DFT results

| formula | space group | theory | result | experiment |
|---|---|---|---|---|
| PuBr3·6H2O | P2/c | r2SCAN+rVV10 shifted to the HSE06 gap | static index of refraction (electronic only) 1.61; clamped-ion dielectric permittivity ε(∞) 2.58; index of refraction at 589 nm 1.62; long-wavelength refractive-index anisotropy 0.013; birefringence at a wavelength of 589 nm 0.014; Abbe number Vd 58 | - |
| C16H14N2NiO5 | P-1 | r2SCAN+rVV10 shifted to the HSE06 gap | static index of refraction (electronic only) 1.79; clamped-ion dielectric permittivity ε(∞) 3.21; index of refraction at 589 nm 1.84; long-wavelength refractive-index anisotropy 0.377; birefringence at a wavelength of 589 nm 0.435; Abbe number Vd 21 | - |
| CuLaCaS3 | Pnma | r2SCAN shifted to the HSE06 gap | static index of refraction (electronic only) 2.58; clamped-ion dielectric permittivity ε(∞) 6.68; index of refraction at 589 nm 2.81; long-wavelength refractive-index anisotropy 0.034; birefringence at a wavelength of 589 nm 0.049; direct absorption onset at α = 1 μm⁻¹ 2.57 eV | - |
| PbCsPO4 | Pnma | r2SCAN shifted to the HSE06 gap + spin-orbit coupling | static index of refraction (electronic only) 1.81; clamped-ion dielectric permittivity ε(∞) 3.29; index of refraction at 589 nm 1.85; long-wavelength refractive-index anisotropy 0.026; birefringence at a wavelength of 589 nm 0.030; Abbe number Vd 31 | - |
| RbTlS2 | I4/mcm | r2SCAN+rVV10 shifted to the HSE06 gap | static index of refraction (electronic only) 2.38; clamped-ion dielectric permittivity ε(∞) 5.66; index of refraction at 589 nm 2.61; long-wavelength refractive-index anisotropy 0.268; birefringence at a wavelength of 589 nm 0.275; direct absorption onset at α = 1 μm⁻¹ 2.41 eV | - |
| C2H14F4O5SZr | P-1 | r2SCAN+rVV10 shifted to the HSE06 gap | static index of refraction (electronic only) 1.55; clamped-ion dielectric permittivity ε(∞) 2.40; index of refraction at 589 nm 1.56; long-wavelength refractive-index anisotropy 0.073; birefringence at a wavelength of 589 nm 0.076; Abbe number Vd 63 | - |
| Y2CaSe4 | Imma | r2SCAN+rVV10 shifted to the HSE06 gap | static index of refraction (electronic only) 2.44; clamped-ion dielectric permittivity ε(∞) 5.94; index of refraction at 589 nm 2.63; long-wavelength refractive-index anisotropy 0.058; birefringence at a wavelength of 589 nm 0.087; direct absorption onset at α = 1 μm⁻¹ 2.96 eV | - |
| Ag5PmBa2S6 | C2/m | r2SCAN shifted to the HSE06 gap | static index of refraction (electronic only) 2.51; clamped-ion dielectric permittivity ε(∞) 6.28; index of refraction at 589 nm 2.70; long-wavelength refractive-index anisotropy 0.084; birefringence at a wavelength of 589 nm 0.090; direct absorption onset at α = 1 μm⁻¹ 2.45 eV | - |
| Au4SiP8 | I41/a | r2SCAN shifted to the HSE06 gap | static index of refraction (electronic only) 3.97; clamped-ion dielectric permittivity ε(∞) 15.8; index of refraction at 589 nm 5.09; long-wavelength refractive-index anisotropy 0.091; birefringence at a wavelength of 589 nm 0.127; direct absorption onset at α = 1 μm⁻¹ 1.66 eV | - |
| MgSiF6·6H2O | P21/c | r2SCAN+rVV10 shifted to the HSE06 gap | static index of refraction (electronic only) 1.36; clamped-ion dielectric permittivity ε(∞) 1.86; index of refraction at 589 nm 1.37; long-wavelength refractive-index anisotropy 0.021; birefringence at a wavelength of 589 nm 0.021; Abbe number Vd 110 | MgSiF6(H2O)6 (trigonal): refractive index = 1.3439 (at 589 nm, anisotropic crystal) |
| Sc2RaF8 | C2 | r2SCAN shifted to the HSE06 gap | static index of refraction (electronic only) 1.50; clamped-ion dielectric permittivity ε(∞) 2.26; index of refraction at 589 nm 1.51; long-wavelength refractive-index anisotropy 0.022; birefringence at a wavelength of 589 nm 0.023; Abbe number Vd 87 | - |
| LaPb4Sb3O13 | R3m | r2SCAN shifted to the HSE06 gap | static index of refraction (electronic only) 2.18; clamped-ion dielectric permittivity ε(∞) 4.74; index of refraction at 589 nm 2.26; long-wavelength refractive-index anisotropy 0.008; birefringence at a wavelength of 589 nm 0.004; Abbe number Vd 17 | - |
| Li3Co2H9 | P63/mmc | r2SCAN shifted to the HSE06 gap | static index of refraction (electronic only) 1.99; clamped-ion dielectric permittivity ε(∞) 3.96; index of refraction at 589 nm 2.05; long-wavelength refractive-index anisotropy 0.157; birefringence at a wavelength of 589 nm 0.166; Abbe number Vd 21 | - |
| Mn2NbV3O12 | P1 | r2SCAN+U shifted to the HSE06 gap | static index of refraction (electronic only) 2.37; clamped-ion dielectric permittivity ε(∞) 5.60; index of refraction at 589 nm 2.54; long-wavelength refractive-index anisotropy 0.263; birefringence at a wavelength of 589 nm 0.350; direct absorption onset at α = 1 μm⁻¹ 2.54 eV | - |
| AlGaZnTeSe3 | P1 | r2SCAN+rVV10 shifted to the HSE06 gap | static index of refraction (electronic only) 2.59; clamped-ion dielectric permittivity ε(∞) 6.73; index of refraction at 589 nm 2.80; long-wavelength refractive-index anisotropy 0.033; birefringence at a wavelength of 589 nm 0.062; direct absorption onset at α = 1 μm⁻¹ 2.78 eV | - |
| CsCuTcBr6 | P312 | r2SCAN+rVV10 shifted to the HSE06 gap | static index of refraction (electronic only) 2.21; clamped-ion dielectric permittivity ε(∞) 4.88; index of refraction at 589 nm 1.75; long-wavelength refractive-index anisotropy 0.423; birefringence at a wavelength of 589 nm 0.437; direct absorption onset at α = 1 μm⁻¹ 1.44 eV | - |
| Ta2Nd2O7Cl2 | C2/m | r2SCAN shifted to the HSE06 gap | static index of refraction (electronic only) 2.07; clamped-ion dielectric permittivity ε(∞) 4.30; index of refraction at 589 nm 2.12; long-wavelength refractive-index anisotropy 0.026; birefringence at a wavelength of 589 nm 0.033; Abbe number Vd 35 | - |
| CuPb3Ge5O14 | C2/c | r2SCAN shifted to the HSE06 gap | static index of refraction (electronic only) 1.91; clamped-ion dielectric permittivity ε(∞) 3.65; index of refraction at 589 nm 1.95; long-wavelength refractive-index anisotropy 0.035; birefringence at a wavelength of 589 nm 0.039; Abbe number Vd 38 | - |
| Ag3BrCl2 | Cc | r2SCAN+rVV10 shifted to the HSE06 gap | static index of refraction (electronic only) 2.12; clamped-ion dielectric permittivity ε(∞) 4.48; index of refraction at 589 nm 2.21; long-wavelength refractive-index anisotropy 0.036; birefringence at a wavelength of 589 nm 0.029; direct absorption onset at α = 1 μm⁻¹ 2.67 eV | - |
| SbTeO3Cl | Pnma | r2SCAN+rVV10 shifted to the HSE06 gap | static index of refraction (electronic only) 2.10; clamped-ion dielectric permittivity ε(∞) 4.42; index of refraction at 589 nm 2.17; long-wavelength refractive-index anisotropy 0.117; birefringence at a wavelength of 589 nm 0.135; Abbe number Vd 23 | - |
| C14H17NO2 | P21 | r2SCAN+rVV10 shifted to the HSE06 gap | static index of refraction (electronic only) 1.68; clamped-ion dielectric permittivity ε(∞) 2.82; index of refraction at 589 nm 1.70; long-wavelength refractive-index anisotropy 0.055; birefringence at a wavelength of 589 nm 0.063; Abbe number Vd 36 | - |
| (NH4)2Ni(H2P2O7)2·2H2O | P-1 | r2SCAN+U+rVV10 shifted to the HSE06 gap | static index of refraction (electronic only) 1.55; clamped-ion dielectric permittivity ε(∞) 2.41; index of refraction at 589 nm 1.56; long-wavelength refractive-index anisotropy 0.044; birefringence at a wavelength of 589 nm 0.045; Abbe number Vd 81 | - |
| ternary skutterudite Rh2Ge3Se3 | R-3 | r2SCAN shifted to the HSE06 gap | static index of refraction (electronic only) 3.84; clamped-ion dielectric permittivity ε(∞) 14.7; index of refraction at 589 nm 4.75; long-wavelength refractive-index anisotropy 0.024; birefringence at a wavelength of 589 nm 0.148; direct absorption onset at α = 1 μm⁻¹ 1.07 eV | - |
| BeTe | P42/mnm | r2SCAN shifted to the HSE06 gap | static index of refraction (electronic only) 2.55; clamped-ion dielectric permittivity ε(∞) 6.49; index of refraction at 589 nm 2.69; long-wavelength refractive-index anisotropy 0.049; birefringence at a wavelength of 589 nm 0.070; Abbe number Vd 15 | BeTe (F-43m): refractive index = 2.65 (at 589 nm); BeTe (zinc blende, F-43m): electronic permittivity = 7 (298 K, infrared reflection) |
| CaAl2O4 | P21 | r2SCAN shifted to the HSE06 gap | static index of refraction (electronic only) 1.63; clamped-ion dielectric permittivity ε(∞) 2.66; index of refraction at 589 nm 1.65; long-wavelength refractive-index anisotropy 0.013; birefringence at a wavelength of 589 nm 0.013; Abbe number Vd 60 | CaAl2O4 (P21/c): refractive index = 1.643 (at 589 nm), size of the birefringence = 0.02 (single crystal, at 589 nm) |
| Cd2BaRb2Se4 | C2/m | r2SCAN+rVV10 shifted to the HSE06 gap | static index of refraction (electronic only) 2.19; clamped-ion dielectric permittivity ε(∞) 4.82; index of refraction at 589 nm 2.37; long-wavelength refractive-index anisotropy 0.041; birefringence at a wavelength of 589 nm 0.038; direct absorption onset at α = 1 μm⁻¹ 2.31 eV | - |
| Ag2CrO4 | I-42m | r2SCAN shifted to the HSE06 gap | static index of refraction (electronic only) 2.26; clamped-ion dielectric permittivity ε(∞) 5.12; index of refraction at 589 nm 2.68; long-wavelength refractive-index anisotropy 0.073; birefringence at a wavelength of 589 nm 0.449; direct absorption onset at α = 1 μm⁻¹ 2.14 eV | - |
| ZrPu3K4O12 | Im-3m | r2SCAN shifted to the HSE06 gap | static index of refraction (electronic only) 2.18; clamped-ion dielectric permittivity ε(∞) 4.76; index of refraction at 589 nm 2.31; direct absorption onset at α = 1 μm⁻¹ 2.76 eV; calculated E_onset − Eg 0.35 eV; direct absorption onset at α = 10 μm⁻¹ 3.40 eV | - |
| Pr2ZnMnO6 | C2/m | r2SCAN+U shifted to the HSE06 gap | static index of refraction (electronic only) 2.29; clamped-ion dielectric permittivity ε(∞) 5.25; index of refraction at 589 nm 2.39; long-wavelength refractive-index anisotropy 0.055; birefringence at a wavelength of 589 nm 0.060; Abbe number Vd 18 | - |
| InRb5Br6 | C2/m | r2SCAN+rVV10 shifted to the HSE06 gap | static index of refraction (electronic only) 1.72; clamped-ion dielectric permittivity ε(∞) 2.95; index of refraction at 589 nm 1.76; long-wavelength refractive-index anisotropy 0.001; birefringence at a wavelength of 589 nm 0.001; Abbe number Vd 22 | - |
| RbLuSe2O8 | P-3 | r2SCAN shifted to the HSE06 gap | static index of refraction (electronic only) 1.63; clamped-ion dielectric permittivity ε(∞) 2.67; index of refraction at 589 nm 1.65; long-wavelength refractive-index anisotropy 0.020; birefringence at a wavelength of 589 nm 0.020; Abbe number Vd 55 | - |
| VCs2Cl4F2 | C2/m | r2SCAN+U+rVV10 shifted to the HSE06 gap | static index of refraction (electronic only) 1.76; clamped-ion dielectric permittivity ε(∞) 3.10; index of refraction at 589 nm 1.80; long-wavelength refractive-index anisotropy 0.100; birefringence at a wavelength of 589 nm 0.122; Abbe number Vd 22 | - |